{"compound": "orthorhombic Na2NiAs2", "space_group": "Cmcm", "method": "PW91", "density of states within about 0.2 eV of the Fermi level [states/eV per atom]": 0.238}
{"compound": "monoclinic ordered Zr0.2Ti0.8N", "space_group": "C2/m", "system": "under uniaxial strain of -3% in the [010] direction, other dimensions fixed", "method": "r2SCAN", "density of states within about 0.2 eV of the Fermi level [states/eV per atom]": 0.376}